First-principles data

r2SCAN+rVV10 run on hydroxylated monoclinic HfO2(-111), with 2.3 terminal OH and 2.3 bridging OH per nm², surface Hf atom (bonded to 6 O, and to Cl of the adsorbate; 1.8 Å below the adsorbate-free surface's top heavy atom; one of 2 alike) beside intact adsorbed SiMeCl3, coverage 0.76 per nm² (remark: at best metastable, as a reacted form is lower) finished: shortest Hf–O bond length = 2.04 Å, maximum Hf–O bond length = 2.26 Å, surface–adsorbate Hf–Cl bond length = 2.69 Å
HISS run on gallium(III) arsenide (GaAs), N_As–V_As center, net spin 0 μB at charge +1 and 1 μB at charge 0 (remark: one charge is never the lowest (negative U); such values missed their lab check) finished: emission FWHM at 0 K for hole capture in charge state 0 = 0.19 eV
r2SCAN with a full core hole run on amorphous In-Ga oxide (In:Ga = 1:2), O atom (neighbours Ga at 1.84 Å (which has 4 O), Ga at 1.89 Å (5 O), Ga at 2.11 Å (5 O)), defect-free, quenched sample 7, 1 eV broadening, energy scale calibrated to ZnO's measured peak (remark: not checked against measurements; a learned potential made the glass) finished: O K-edge absorption cross section at the 1st of 3 peaks = 1.14 Mb, σ_peak (O K-edge, 2nd of 3 peaks) = 1.03 Mb, photoabsorption cross-section σ at the 3rd of 3 O K-edge peaks = 0.37 Mb
r2SCAN meta-GGA run on hexagonal germanium oxide, P_Ge–V_O center, charge -1, C1 symmetry finished: smallest bond length r(P–O) at the defect centre = 1.478 Å, net integrated spin magnetization = 0 μB
rev-vdW-DF2 run on hydroxylated α-Al2O3(0001), with 15.3 bridging OH per nm², band of the wag of CH2 bonded to two C (one mode per cell) at the reacting site after the step Ru(chd)(CO)3 → Ru(chd)(CO)2* + CO (chd = 1,3-cyclohexadiene), 1.4 nm² cell (remark: not checked against measurements; the product may have lower forms) finished: infrared band strength per cell for out-of-plane polarisation = 0.3 km/mol
r2SCAN meta-GGA run on zircon-type hafnium orthosilicate, B_Si–N_O center, in its lowest form at each charge (remark: not checked against measurements) finished: defect relaxation volume in charge state -1 at EF = E_VBM = -4.0 Å³, relaxation volume in charge state -1 with the Fermi level at the conduction band minimum = -8.0 Å³
PBEsol + defect scattering theory run on Al3Zr (I4/mmm), interstitial C next to a vacancy of Al, vacancy on the 4d Al site, in a hole beside the vacant site, D023 structure (remark: not checked against measurements) finished: Δρ0,avg/c in the dilute limit = 25.3 μΩ cm per at.%
harmonic transition-state theory on RPBE//rev-vdW-DF2 run on SiBr3CH3* dissociation into SiBr3* + CH3* on ScSi(010) with a mixed Sc/Si termination (c < a < b) (remark: it probably has a faster way to split; only an estimate, as no saddle converged; a reactant or product has no intact minimum) finished: log10 of the reverse rate constant in s⁻¹ at 300 °C, per site at unit coverages = 7.8
ωB97M-V/SMD//B3LYP-D4 with no outer waters run on aqueous conversion of [Al(C6H15NO3)(H2O)5]³⁺ (octahedral, singlet, ligand bound by 1 alcohol O, protonated at alcohol O ×2 and amine N) to [Al(C6H16NO3)(OH)(H2O)4]³⁺ (octahedral, singlet, ligand bound by 1 alcohol OH, protonated at alcohol O ×2, amine N and coordinated alcohol O), balanced by liquid water; ligand, in any protonation state: triethanolamine (remark: not checked against measurements) finished: ΔG° at 25 °C = 9.3 kJ mol⁻¹
DFT (PBEsol) run on tungsten (W) (Im-3m, No. 229), ordered alloy with V substituting for 1 of 16 W atoms, neutral W15V cell of symmetry Pm-3m, in tension along [100], other stresses relaxed finished: true tensile stress at 1% strain = 4.15 GPa, true tensile stress at 2.5% strain = 9.96 GPa, true tensile stress at 5% strain = 18.2 GPa, true tensile stress at 7.5% strain = 24.5 GPa, true tensile stress at 10% strain = 28.4 GPa, true tensile stress at 12.5% strain = 29.9 GPa
r2SCAN+rVV10 run on α-cristobalite SiO2(101) slab bearing 4.9 single silanols (≡Si-OH) per square nanometer of surface, gain peak (mostly the antisymmetric C-H stretch of CH3 bonded to C) in the infrared difference spectrum (after less before, reacting groups only, field normal to the surface, 20 cm-1 line width) of the step O-H* + SiMe3(NEt2) → O-SiMe2(NEt2)* + CH4, 1.6 nm² cell (remark: such values missed their lab check in r2SCAN+rVV10; the product may have lower forms) finished: harmonic vibrational frequency = 3104 cm-1
r2SCAN on HSE06 geometries run on HZO (HfZrO4) (Pc, No. 7), C_O–Y_Hf center, polar orthorhombic phase, Hf and Zr in alternate (001) planes, charge 0, spin 1/2, on the O site with 2 Hf and 2 Zr at a mean 2.19 Å, about C1 symmetry, nucleus: O with 2 Zr at 2.03 to 2.17 Å and 1 Hf at 2.11 Å, 2.69 Å from the atom with the most spin (remark: this charge is never the stable one; in a test radical the isotropic part was over 25% off the all-electron value) finished: isotropic part of the ¹⁷O hyperfine tensor = -14.3 MHz, ¹⁷O dipolar hyperfine coupling T (A∥ = a_iso + 2T) = -5.39 MHz